LaSnO, (100) film, about 10 Å thick (on the ordered crystal's own axes), with Lu for the outermost La by rev-vdW-DF2 => electronic DOS in a window of about ±0.2 eV centered on the Fermi energy 0.220 states/eV per atom
SrSc2Te4 in P21/m, neutral Sr vacancy, 28-atom cell, from the pure elements by AM05 (remark: doubtful: it includes the strain energy of another functional's geometry) => defect formation enthalpy ΔHf 4.3 eV
ScAsO₃ in R3m by HLE17 => computed largest energy gap near the Fermi level 4.384 eV, computed gap between the highest occupied and lowest unoccupied levels 4.384 eV
NbW₃S₅Te₃ in P3m1 by HSE06+D3(BJ) => electronic DOS in a window of about ±0.4 eV centered on the Fermi energy 0.232 states/eV per atom
CaF2-type PtGa₂ by GGA-PBEsol (remark: doubtful) => electronic DOS in a window of about ±0.4 eV centered on the Fermi energy 0.356 states/eV per atom
GaAl2B2P5 in Imm2 by r²SCAN => hole eff. mass (directional harmonic avg.) 0.286 m₀
Mn6Co5Ga in Cmmm, (010) surface, 6.0 Å film by HSE => electronic DOS in a window of about ±0.2 eV centered on the Fermi energy 0.237 states/eV per atom, maximum local spin moment 4.098 μB
Ta₅WTiC₇ in R3m by HSE => formation energy from the elements -0.7 eV atom⁻¹
TaV5C6 in C2/m, (010) surface, 4.4 Å film by HSEsol (remark: doubtful: it includes the strain energy of another functional's geometry) => surface energy per unit area 3.7 J m⁻²
Cu₂SnTe₃ in Imm2, (010) surface, slab thickness = 12.9 Å by r2SCAN+SOC => WF 4.5 eV
NbV3S12 in P1 by vdW-DF2 (remark: doubtful: it includes the strain energy of another functional's geometry) => formation energy from the elements -0.7 eV atom⁻¹
Mg₄SnSb in P4/mmm by GGA-PBEsol => compression modulus 39 GPa